Simulation summary

trigonal GaAlN2 (P3m1), (0001) in-plane biaxial strain of +1%; PBE; volume 11.4 Å³ per atom
monoclinic SrCrAlO4 (C2); PBE+U; lattice constant a 8.830 Å; lattice constant b 5.509 Å; lattice constant c 8.734 Å; β of the conventional cell 93.60 °
trigonal WVS2Se2 (P3m1); PBE+D3(BJ); volume 18.2 Å³ per atom
Y2Sc4InN7 (I4mm), +1.5% shear strain between [100] and [001]; MACE-MPA-0+D3(BJ) (machine-learned potential); energy relative to the unstrained cell 1.222 meV/atom; shear stress 2.091 GPa
hexagonal ThHg2 (P6_3/mmc); PBEsol; lowest optical phonon at the zone centre (negative if imaginary) 57.86 cm⁻¹
hexagonal Nd7Ni5In6Ge3 (P-6); PBE; volume 22.4 Å³ per atom
CsCl-type FeTi; PBEsol (remark: doubtful); density of states within about 0.2 eV of the Fermi level 0.296 states/eV per atom
Pd2SeTe (P-6m2), +2% biaxial strain in the (0001) plane; PBE+SOC; calculated band gap 0.00 eV